Calculations on Mo2O5 [I-4] with r²SCAN+U yield a bulk modulus B0 of 144 GPa.

With Boltzmann equation in r²SCAN+U, we obtain for NaTiHP2O8 [Pc, #7] (temperature: 300) a r2SCAN+U direction-averaged lattice thermal conductivity κL at 300 K of 2.51 W/(m K), a minimum over directions of the lattice thermal conductivity κl at 300 K from Boltzmann transport using r2SCAN with a Hubbard U correction of 1.76 W/(m K), a κL,max/κL,min at 300 K from the r²SCAN+U phonon BTE of 2.04, a mean relative phonon linewidth at 300 K (BTE, r2SCAN+U) of 2.70 % and a relative contribution of phonon coherences to the lattice thermal conductivity at 300 K (BTE, r2SCAN+U) of 24.00 %.

Calculations on CaTi2S4 [P-1] with r²SCAN yield a bulk modulus B0 of 63 GPa.

Calculations on Ti2P [P-62m, #189] with r²SCAN yield an elastic shear modulus of 94 GPa and an elastic modulus of 238 GPa.

With r²SCAN, we obtain for Ca3Cu2Ge3 [Cmcm] an elastic shear modulus of 44 GPa and an elastic modulus of 108 GPa.

Calculations on Cd2MgTe3 [Cc, #9] (temperature: 300, mass of: Mg, mass: 112.4) with Boltzmann equation in the hybrid HSE06, with Mg's mass set to 112.4 yield a ⟨κl⟩ (300 K, BTE, HSE06, one element assigned a different mass) of 5.83 W/(m K), a κL along the highest-κL direction with one element's mass modified (BTE, HSE06, 300 K) of 6.17 W/(m K), a smallest principal value of the HSE06 BTE lattice thermal conductivity tensor at 300 K with the mass of one element artificially altered of 5.64 W/(m K), a lattice thermal conductivity anisotropy ratio κ_max/κ_min at 300 K (BTE, HSE06, one element's mass changed) of 1.09, a directionally averaged lattice thermal conductivity of the isotopically pure crystal at 300 K from the Boltzmann transport equation using HSE06, with an altered atomic mass for one element of 5.92 W/(m K) and a mean relative phonon linewidth at 300 K (BTE, HSE06, one element's mass changed) of 1.80 %.

Calculations on Rb2LiScF6 [Fm-3m] with HSE06 with independent particles, at 193 nm yield a HSE06 birefringence at 193 nm (if below the direct band gap) of 0.000 and a refractive index n at 193 nm from the HSE06 band structure (below the direct band gap) of 1.56.

With HSEsol, we obtain for ordered ZnTe0.25Se0.75 [R3m, #160] a computed minimum direct band gap of 1.40 eV, a computed E_gap with SO coupling of 1.10 eV, a density of 5.48 g/cm³ and a signed distance to the hull of all other phases (positive above) of 22 meV/atom.

With r²SCAN, we obtain for TaNi4Al3 [Im-3m] a volume per atom of 13 Å^3/atom.

Calculations on Mn20W3C6 [R-3m, #166] with r²SCAN yield an elastic shear modulus of 100 GPa and an elastic modulus of 244 GPa.

With rev-vdW-DF2, we obtain for AsTe2 [C2/m] a computed band gap Eg of 0.0 eV.

With r²SCAN, we obtain for the (112) PtZnMgO4 surface [P4122, #91] a surface energy of 1.9 J/m².

Calculations on Ti3Mg [P63/mmc, #194] with GGA-PBEsol yield an elastic shear modulus of 41 GPa and an elastic modulus of 107 GPa.

Calculations on the (001) Ag2Se surface [P212121, #19] with r²SCAN+rVV10 yield a work function of 5.3 eV.

With rev-vdW-DF2, we obtain for Bi2Te [P-3m1, #164] a density of 8.58 g/cm³, a signed distance to the hull of all other phases (positive above) of 9 meV/atom and a DOS at the Fermi level of 0.05 per eV per atom.

With r²SCAN, we obtain for AlGaCu2O4 [P-3m1, #164] a volume per atom of 10 Å^3/atom.

With r²SCAN+U, we obtain for NiLi2SiO4 [Pmn21, #31] a formation energy of -2.4 eV atom⁻¹.

Calculations on Ag4SO4Se [P213, #198] with r²SCAN yield a density of 6.29 g/cm³, a signed distance to the hull of all other phases (positive above) of -6 meV/atom and a cohesion energy of 3.58 eV atom⁻¹.

Calculations on SnSc3B [Pm-3m, #221] with the Boltzmann equation for a metal (r²SCAN, scaled by Ziman's formula, with PBEsol's spin-orbit correction) yield a ρph(77 K) from Ziman's resistivity formula of 6.43 micro-ohm cm.

Calculations on CrMn3Se6 [R-3, #148] with Boltzmann equation in r²SCAN (remark: without scattering by electrons or spins; metallic, and in good metals electrons carry most of the heat; the lattice part leaves out scattering by electrons, so may be too high) yield a max/min LTC anisotropy at 300 K (DFT-r2SCAN + BTE) of 1.24, a 300 K lattice thermal conductivity (LTC) in the lowest-κ direction from r2SCAN Boltzmann transport calculations of 1.70 W/(m K) and a κl,avg (300 K, phonon BTE, r2SCAN) of 1.98 W/(m K).

With r²SCAN, we obtain for Sc5MoN6 [P-1] a density of 5.07 g/cm³, a signed distance to the hull of all other phases (positive above) of 2 meV/atom, a cohesion energy of 6.45 eV atom⁻¹ and a DOS at the Fermi level of 0.08 per eV per atom.

With r²SCAN, we obtain for Cd2MgSe3 [Cc, #9] an elastic shear modulus of 16 GPa and an elastic modulus of 43 GPa.

With r²SCAN, we obtain for Fe3Se4S2 [Pm] a bulk modulus B0 of 132 GPa.

With r²SCAN, we obtain for the (01-12) W4Nb surface [R-3m, #166] a surface energy of 3.6 J/m².

With r²SCAN, we obtain for CuRhCa [Pnma, #62] a density of 6.30 g/cm³, a signed distance to the hull of all other phases (positive above) of 184 meV/atom, a cohesion energy of 3.97 eV atom⁻¹ and a DOS at the Fermi level of 0.57 per eV per atom.

Calculations on GdTaO4 [P2/c] with HSE06 yield a computed minimum direct band gap of 6.09 eV, a density of 8.79 g/cm³ and a signed distance to the hull of all other phases (positive above) of -59 meV/atom.

Calculations on reidite-type HfSiO4 with r²SCAN yield a magnetization M of 0.0 Bohr magnetons per atom.

With strained cells' levels (r²SCAN, without spin-orbit coupling), we obtain for In4Se3 [Pnnm, #58] a hole deformation potential of 2.6 eV.

Calculations on Mn2Sr2BaSi4O14 [C2, #5] with r²SCAN yield a formation energy of -3.0 eV atom⁻¹.

With r²SCAN+rVV10, we obtain for Ca3Ga2P4 [C2/c] a magnetization M of 0.0 Bohr magnetons per atom.

With r²SCAN, we obtain for Al4PdLa2Ge2 [I4/mmm, #139] a ρph(300 K) along the best-conducting direction (r2SCAN) of 33.51 micro-ohm cm.

Calculations on NbInO4 [P2/c, #13] with r²SCAN yield a phonon thermal conductivity κph in the direction where it is highest, from the Boltzmann equation with r2SCAN at 300 K of 12.30 W/(m K).